Simulation summary

With PBE+D3, we obtain for a sheet of Sn3S4Se2 (+1.5% uniaxial strain in its plane, at right angles to a shortest lattice vector, other dimensions held) an ionization potential (IP) of 6.22 eV.